Bi(0001)/AlF3(10−10) stack / r2SCAN+rVV10 with HSE06 band edges / electron barrier 2.04 eV
ScRu on Ge(001) / r2SCAN with HSE06 band edges (remark: this method failed its lab check) / electron barrier 0.25 eV / hole barrier 0.40 eV
Ni/GaAs(001) stack / r2SCAN with HSE06 band edges (remark: this method failed a lab check: a barrier's change between two contacts on one III–V crystal; this method failed a lab check: a barrier's change between two nitrides or other such compounds on Si or Ge) / electron barrier 0.71 eV / hole barrier 0.52 eV; vs lab value: Ni on GaAs: Schottky barrier for electrons 0.83 eV ((100) face, 300 K, n-type, chemically etched surface, I-V), Schottky barrier for holes 0.58 eV (single crystal, (110) face, 300 K, p-type, chemically etched surface, I-V)
Pm-3m NdB6(111) on Cmc21 Si2N2O(010) / r2SCAN+rVV10 with HSE06 band edges (remark: this method failed a lab check: a barrier's change between two metals on one substrate; 4f levels left out) / electron barrier 4.32 eV / hole barrier 2.33 eV
Ag(001)/Nb2O5(110) stack / r2SCAN+rVV10 with HSE06 band edges / electron barrier 1.11 eV
TiSi(111)/Si(001) junction with Pt replacing Ti at the interface, 1.12×10¹⁴/cm² / HSE06 (remark: another sort of site lies lower; a nearly equal site gives another shift; an idealized interface; the same calculation in r2SCAN failed its lab check) / electron barrier 0.47 eV / hole barrier 0.68 eV
1L-α-In2Se3 (octahedral In down) in contact with PdTe2 / r2SCAN+rVV10 with HSE06 band edges (remark: this method failed a lab check: a barrier's change between two contacts, against spectra) / electron barrier -0.318 eV / hole barrier 1.856 eV
MgPd/GaN(0001) stack / r2SCAN with HSE06 band edges (remark: this method failed its lab check) / electron barrier 1.16 eV / hole barrier 1.99 eV